Within r2SCAN+U+rVV10 shifted to the HSE06 gap, Cs2Mn3Br8 (C2/m, #12) is found to have a direct optical absorption onset E_onset at 1 μm⁻¹ of 4.97 eV, a calculated optical absorption onset relative to E_g of 0.63 eV, a direct optical absorption onset E_onset at 10 μm⁻¹ of 5.53 eV, a 589 nm absorption coefficient due to k-conserving transitions of 0.00 per μm and an ideal PCE at 0.5 μm absorber thickness (direct transitions only) of 0.0 %. Ba2SrGa2O6 (I4/mmm, #139) was studied in r2SCAN shifted to the HSE06 gap, where its direct optical absorption onset E_onset at 1 μm⁻¹ equals 3.23 eV, its calculated optical absorption onset relative to E_g equals 0.58 eV, its direct optical absorption onset E_onset at 10 μm⁻¹ equals 4.73 eV, its 589 nm absorption coefficient due to k-conserving transitions equals 0.00 per μm and its ideal PCE at 0.5 μm absorber thickness (direct transitions only) equals 2.1 %. Within r2SCAN shifted to the HSE06 gap, SrPt(SO4)2 (C2/m, #12) is found to have a direct optical absorption onset E_onset at 1 μm⁻¹ of 4.69 eV, a calculated optical absorption onset relative to E_g of 0.86 eV, a direct optical absorption onset E_onset at 10 μm⁻¹ of 5.97 eV, a 589 nm absorption coefficient due to k-conserving transitions of 0.00 per μm and an ideal PCE at 0.5 μm absorber thickness (direct transitions only) of 0.0 %. Li2CdGeO4 (Pmn21, #31) was studied in r2SCAN shifted to the HSE06 gap, where its direct optical absorption onset E_onset at 1 μm⁻¹ equals 4.35 eV, its calculated optical absorption onset relative to E_g equals 0.17 eV, its direct optical absorption onset E_onset at 10 μm⁻¹ equals 4.87 eV, its 589 nm absorption coefficient due to k-conserving transitions equals 0.00 per μm and its ideal PCE at 0.5 μm absorber thickness (direct transitions only) equals 0.0 %. Rb2LiPS4 (P-1, #2) was studied in r2SCAN+rVV10 shifted to the HSE06 gap, where its direct optical absorption onset E_onset at 1 μm⁻¹ equals 4.17 eV, its calculated optical absorption onset relative to E_g equals 0.10 eV, its direct optical absorption onset E_onset at 10 μm⁻¹ equals 4.80 eV, its 589 nm absorption coefficient due to k-conserving transitions equals 0.00 per μm and its ideal PCE at 0.5 μm absorber thickness (direct transitions only) equals 0.0 %. RbV3O6(SeO3)2 (P63) was studied in r2SCAN shifted to the HSE06 gap, where its direct optical absorption onset E_onset at 1 μm⁻¹ equals 4.18 eV, its calculated optical absorption onset relative to E_g equals 0.14 eV, its direct optical absorption onset E_onset at 10 μm⁻¹ equals 4.52 eV, its 589 nm absorption coefficient due to k-conserving transitions equals 0.00 per μm and its ideal PCE at 0.5 μm absorber thickness (direct transitions only) equals 0.0 %. Cs2VF6 (Cmcm, #63) was studied in r2SCAN+U shifted to the HSE06 gap, where its direct optical absorption onset E_onset at 1 μm⁻¹ equals 6.13 eV, its calculated optical absorption onset relative to E_g equals 2.72 eV, its direct optical absorption onset E_onset at 10 μm⁻¹ equals 6.52 eV, its 589 nm absorption coefficient due to k-conserving transitions equals 0.00 per μm and its ideal PCE at 0.5 μm absorber thickness (direct transitions only) equals 0.3 %. HgGaPaO5 (C2/c, #15) was studied in r2SCAN shifted to the HSE06 gap, where its direct optical absorption onset E_onset at 1 μm⁻¹ equals 4.12 eV, its calculated optical absorption onset relative to E_g equals 0.39 eV, its direct optical absorption onset E_onset at 10 μm⁻¹ equals 4.60 eV, its 589 nm absorption coefficient due to k-conserving transitions equals 0.00 per μm and its ideal PCE at 0.5 μm absorber thickness (direct transitions only) equals 0.0 %. MgAl10O16 (R3m) was studied in r2SCAN shifted to the HSE06 gap, where its direct optical absorption onset E_onset at 1 μm⁻¹ equals 6.98 eV, its calculated optical absorption onset relative to E_g equals 0.41 eV, its direct optical absorption onset E_onset at 10 μm⁻¹ equals 7.99 eV, its 589 nm absorption coefficient due to k-conserving transitions equals 0.00 per μm and its ideal PCE at 0.5 μm absorber thickness (direct transitions only) equals 0.0 %. Within r2SCAN+rVV10 shifted to the HSE06 gap, C4H8Cl4N3O2P3 (Cc, #9) is found to have a direct optical absorption onset E_onset at 1 μm⁻¹ of 6.22 eV, a calculated optical absorption onset relative to E_g of 0.44 eV, a direct optical absorption onset E_onset at 10 μm⁻¹ of 7.43 eV, a 589 nm absorption coefficient due to k-conserving transitions of 0.00 per μm and an ideal PCE at 0.5 μm absorber thickness (direct transitions only) of 0.0 %. GeVO4 (I-4, #82) was studied in r2SCAN+U shifted to the HSE06 gap, where its direct optical absorption onset E_onset at 1 μm⁻¹ equals 2.94 eV, its calculated optical absorption onset relative to E_g equals 0.14 eV, its direct optical absorption onset E_onset at 10 μm⁻¹ equals 4.00 eV, its 589 nm absorption coefficient due to k-conserving transitions equals 0.00 per μm and its ideal PCE at 0.5 μm absorber thickness (direct transitions only) equals 3.9 %. Within r2SCAN shifted to the HSE06 gap, Na9LaSi4S12 (C2) is found to have a direct optical absorption onset E_onset at 1 μm⁻¹ of 3.80 eV, a calculated optical absorption onset relative to E_g of 0.31 eV, a direct optical absorption onset E_onset at 10 μm⁻¹ of 4.58 eV, a 589 nm absorption coefficient due to k-conserving transitions of 0.00 per μm and an ideal PCE at 0.5 μm absorber thickness (direct transitions only) of 0.5 %. (H3O)Br·H2O (P21/c, #14) was studied in r2SCAN+rVV10 shifted to the HSE06 gap, where its direct optical absorption onset E_onset at 1 μm⁻¹ equals 5.83 eV, its calculated optical absorption onset relative to E_g equals 0.10 eV, its direct optical absorption onset E_onset at 10 μm⁻¹ equals 6.66 eV, its 589 nm absorption coefficient due to k-conserving transitions equals 0.00 per μm and its ideal PCE at 0.5 μm absorber thickness (direct transitions only) equals 0.0 %. K2SnF6 (potassium hexafluorostannate) (P42/mnm, #136) was studied in r2SCAN shifted to the HSE06 gap, where its direct optical absorption onset E_onset at 1 μm⁻¹ equals 8.25 eV, its calculated optical absorption onset relative to E_g equals 0.40 eV, its direct optical absorption onset E_onset at 10 μm⁻¹ equals 8.65 eV, its 589 nm absorption coefficient due to k-conserving transitions equals 0.00 per μm and its ideal PCE at 0.5 μm absorber thickness (direct transitions only) equals 0.0 %. CsSrCrCl6 (P312) was studied in r2SCAN+U+rVV10 shifted to the HSE06 gap, where its direct optical absorption onset E_onset at 1 μm⁻¹ equals 4.40 eV, its calculated optical absorption onset relative to E_g equals 0.06 eV, its direct optical absorption onset E_onset at 10 μm⁻¹ equals 4.93 eV, its 589 nm absorption coefficient due to k-conserving transitions equals 0.00 per μm and its ideal PCE at 0.5 μm absorber thickness (direct transitions only) equals 0.0 %. Within r2SCAN+U shifted to the HSE06 gap, Cs2FeO4 (Pnma) is found to have a direct optical absorption onset E_onset at 1 μm⁻¹ of 3.53 eV, a calculated optical absorption onset relative to E_g of 0.03 eV, a direct optical absorption onset E_onset at 10 μm⁻¹ of 3.63 eV, a 589 nm absorption coefficient due to k-conserving transitions of 0.00 per μm and an ideal PCE at 0.5 μm absorber thickness (direct transitions only) of 1.1 %. Bi2GaTaO7 (Imma, #74) was studied in r2SCAN shifted to the HSE06 gap, where its direct optical absorption onset E_onset at 1 μm⁻¹ equals 3.74 eV, its calculated optical absorption onset relative to E_g equals 0.58 eV, its direct optical absorption onset E_onset at 10 μm⁻¹ equals 4.31 eV, its 589 nm absorption coefficient due to k-conserving transitions equals 0.00 per μm and its ideal PCE at 0.5 μm absorber thickness (direct transitions only) equals 0.5 %. Within r2SCAN+rVV10 shifted to the HSE06 gap, C12H12Br2N4O3 (P21, #4) is found to have a direct optical absorption onset E_onset at 1 μm⁻¹ of 4.40 eV, a calculated optical absorption onset relative to E_g of 0.00 eV, a direct optical absorption onset E_onset at 10 μm⁻¹ of 4.40 eV, a 589 nm absorption coefficient due to k-conserving transitions of 0.00 per μm and an ideal PCE at 0.5 μm absorber thickness (direct transitions only) of 0.0 %. Within r2SCAN shifted to the HSE06 gap, LiBaSF (P4/nmm, #129) is found to have a direct optical absorption onset E_onset at 1 μm⁻¹ of 4.72 eV, a calculated optical absorption onset relative to E_g of 0.10 eV, a direct optical absorption onset E_onset at 10 μm⁻¹ of 5.47 eV, a 589 nm absorption coefficient due to k-conserving transitions of 0.00 per μm and an ideal PCE at 0.5 μm absorber thickness (direct transitions only) of 0.0 %. PbLu2F8 (C2/m, #12) was studied in r2SCAN shifted to the HSE06 gap with spin–orbit coupling, where its direct optical absorption onset E_onset at 1 μm⁻¹ equals 6.29 eV, its calculated optical absorption onset relative to E_g equals 0.06 eV, its direct optical absorption onset E_onset at 10 μm⁻¹ equals 6.48 eV, its 589 nm absorption coefficient due to k-conserving transitions equals 0.00 per μm and its ideal PCE at 0.5 μm absorber thickness (direct transitions only) equals 0.0 %. Within r2SCAN+rVV10 shifted to the HSE06 gap, SmBrClF (R3m, #160) (remark: 4f levels left out) is found to have a direct optical absorption onset E_onset at 1 μm⁻¹ of 5.30 eV, a calculated optical absorption onset relative to E_g of 0.06 eV, a direct optical absorption onset E_onset at 10 μm⁻¹ of 6.41 eV, a 589 nm absorption coefficient due to k-conserving transitions of 0.00 per μm and an ideal PCE at 0.5 μm absorber thickness (direct transitions only) of 0.0 %. Li4OsH6 (R-3c, #167) was studied in r2SCAN shifted to the HSE06 gap, where its direct optical absorption onset E_onset at 1 μm⁻¹ equals 4.28 eV, its calculated optical absorption onset relative to E_g equals 0.27 eV, its direct optical absorption onset E_onset at 10 μm⁻¹ equals 4.68 eV, its 589 nm absorption coefficient due to k-conserving transitions equals 0.00 per μm and its ideal PCE at 0.5 μm absorber thickness (direct transitions only) equals 0.0 %. Within r2SCAN shifted to the HSE06 gap, CsRb(ClO3)2 (C2/c, #15) is found to have a direct optical absorption onset E_onset at 1 μm⁻¹ of 7.27 eV, a calculated optical absorption onset relative to E_g of 0.01 eV, a direct optical absorption onset E_onset at 10 μm⁻¹ of 7.33 eV, a 589 nm absorption coefficient due to k-conserving transitions of 0.00 per μm and an ideal PCE at 0.5 μm absorber thickness (direct transitions only) of 0.0 %. Within r2SCAN shifted to the HSE06 gap, KYO2 (R-3m, #166) is found to have a direct optical absorption onset E_onset at 1 μm⁻¹ of 5.81 eV, a calculated optical absorption onset relative to E_g of 0.19 eV, a direct optical absorption onset E_onset at 10 μm⁻¹ of 5.97 eV, a 589 nm absorption coefficient due to k-conserving transitions of 0.00 per μm and an ideal PCE at 0.5 μm absorber thickness (direct transitions only) of 0.0 %.